When the reaction Al-N + NH3 → Al-NH2 + H-N of one molecule with one Al-N bond in amorphous AlN (at one 1.9 Å bond picked as typical, with the attacked Al bonded to 4 N, and the leaving N to 4 Al at angles of 112°, 116° and 121° to the bond, before the molecule comes) is calculated with r²SCAN+rVV10 (remark: a learned potential made the glass), the net atomic charge on the attacked Al (Bader) is 2.41 e and the Bader charge of the leaving nitrogen is -2.40 e. We ran optB88-vdW//rev-vdW-DF2 on SiCl2I2* → SiClI2* + Cl* on C49 TiSi2(021) (Si-terminated, a < c < b setting) (remark: not checked against measurements; the surface itself rearranges; an adsorbate has partly split) and found that its reaction energy for separately adsorbed reactants and products is -1.33 eV. When the gas-phase dissociation IrCp(CO)2 → IrCp(CO) + CO is calculated with ωB97M-V//ωB97X-D3(BJ) (remark: not checked against measurements; a ground state's spin is unsure), the 0 K bond dissociation energy is 2.82 eV. We ran PBEsol on r²SCAN+rVV10 geometries on the Ru/o-Hf0.5Zr0.5O2/Ru stack in short circuit ((111)-oriented Pca2_1 film, (0001)-oriented metal) (thickness: 6 cation planes, alloy: ordered, electrodes: hcp Ru strained to the film, model: abrupt single-domain, P reference: cubic fluorite, top interface: +1/2 F per outermost cation, P direction: bottom to top) (remark: not checked against measurements) and found that its normal component of the electric field within the film (negative if directed against the polarisation) is 1.5 MV/cm. We ran CCSD(T) with measured sublimation enthalpies and rev-vdW-DF2's formation energy of the solid on the 1:2:4 reaction of gaseous Ni(PF3)4, SiCl4 and H2 yielding one formula unit of solid NiSi2 plus 4 PF3(g) and 8 HCl(g) and found that its ΔH_rxn(298 K) is 6.53 eV. We ran HSE06-D3(BJ)//r²SCAN+rVV10 on the reaction O-H* + MoCp2H2 → O-MoH(C5H5)2* + H2 (MoCp2H2 = bis(cyclopentadienyl)dihydridomolybdenum) on amorphous WO3 with 4.1 OH per nm² (a model of tungsten's native oxide) (1.46 nm² cell) (remark: not checked against measurements; one patch of a glass that a learned potential made) and found that its reaction energy including product desorption, relative to the separated reactants is -0.97 eV. When Ru(0001) under 1.5% of biaxial tension is calculated with DFT (PBEsol), the work function Φ is 5.12 eV. We ran scalar-relativistic CCSD(T) on an isolated system of one neutral xenon atom and one neutral lanthanum atom (lowest-lying state found, measured from the free-atom dissociation limit) (remark: not checked against measurements) and found that its interaction energy ΔE_int at 3 Å is 0.430 eV, its interaction energy ΔE_int at 3.25 Å is 0.182 eV, its interaction energy ΔE_int at 3.5 Å is 0.090 eV and its interaction energy ΔE_int at 3.75 Å is 0.052 eV. We ran RPBE//rev-vdW-DF2 on HCO* ⟶ CH* + O* at the Al-terminated (110) facet of γ-phase TiAl and found that its E_TS − E_IS, with the adsorbed reactant as initial state is 0.26 eV. When an O atom (bonded to 3 Ga; 2.44 Å from the defect) at an O vacancy holding two H (charge +2; as one H on metal and a hydroxyl; the missing O was bonded to 3 Ga; nearest metals Ga at 2.0 Å, Ga at 2.2 Å, Ga at 2.6 Å, Ga at 3.2 Å and Ga at 3.4 Å) in a-In-Ga-O (cation ratio In:Ga = 1:5) is calculated with r2SCAN meta-GGA (remark: not checked against measurements; a learned potential made the glass; without the cell's charged background, about 0.2 eV higher per unit of positive charge; with the core hole its sign may differ), the initial-state ΔBE(O 1s) vs. the O mean in the defect-free film is 1.02 eV and the initial-state ΔBE(O 1s) vs. the same atom without the defect is 0.44 eV. When a 5-atom Rh nanocluster on β-Si3N4(10-10) whose surface holds 4.5 NH2 and 4.5 NH per nm² (lowest-energy isomer identified, without surface reaction) is calculated with DFT (PBEsol) (remark: the same calculation in r2SCAN+rVV10 missed its lab check; an atom lies within the surface; may include a change of the surface itself), the average adatom–adatom binding energy per atom of the cluster, isolated-adatom reference (positive = attractive) is 1.35 eV and the ΔE for detaching one adatom to infinite separation on the surface is 1.77 eV. We ran rev-vdW-DF2//r²SCAN+rVV10 on the reaction HfCl4 → HfCl3* + Cl* (dissociative adsorption) on MgO(100) clean surface (periodic surface cell, 1.41 nm²) (remark: not checked against measurements) and found that its adsorption energy prior to reaction, negative for binding is -2.04 eV. When the Mg(Zn)–Sn(In) pair in indium gallium zinc oxide (P2/m) (ordered Ga/Zn rows, defect charge +1, site: In, nearest neighbors: 6 × O at 2.17–2.23 Å) is calculated with r2SCAN meta-GGA (remark: such values missed their lab check, which had only other elements), the In 3d initial-state CLS (binding-energy scale, perfect-crystal reference) of one atom at a distance of 2.9 Å from the defect centre is 0.43 eV, the In 3d initial-state CLS (binding-energy scale, perfect-crystal reference) of one atom at a distance of 3.0 Å from the defect centre is 0.43 eV, the Ga 2p initial-state CLS (binding-energy scale, perfect-crystal reference) of one atom at a distance of 4.1 Å from the defect centre is 0.28 eV, the Ga 2p initial-state CLS (binding-energy scale, perfect-crystal reference) of one atom at a distance of 4.7 Å from the defect centre is 0.26 eV and the Zn 2p initial-state CLS (binding-energy scale, perfect-crystal reference) of one atom at a distance of 4.8 Å from the defect centre is 0.27 eV. We ran r²SCAN-D4//ωB97X-D3(BJ) on the reactant complex of the gas-phase ligand exchange Ir(EtCp)(cod) + Al(CH3)3 → Ir(CH3)(cod) + Al(EtCp)(CH3)2 (singlet; cod: 1,5-cyclooctadiene) (remark: not checked against measurements) and found that its relative enthalpy at 298 K (vs. separated reactants) is -34.2 kJ mol⁻¹. We ran r²SCAN+rVV10 on SiH2Cl2/bixbyite-In2O3(111) (clean surface) (non-dissociative adsorption, θ = 0.56 nm⁻²) (remark: at best metastable, as a reacted form is lower in r2SCAN+rVV10) and found that its deformation energy of the substrate is 0.35 eV, its adsorbate strain energy (distortion/interaction analysis) is 1.39 eV, its interaction energy between the distorted adsorbate and distorted surface is -2.73 eV, its nonlocal correlation contribution to the adsorption energy (dispersion) is -0.30 eV, its ΔZPVE upon adsorption is 0.01 eV and its maximum adsorbate vibrational wavenumber (harmonic approximation) is 2232 1/cm. When an isolated pair of neutral Li and Hg atoms (lowest electronic state found, spin-unrestricted) is calculated with scalar-relativistic r²SCAN, the net unpaired electron count at an internuclear distance of 2.6 Å is 1.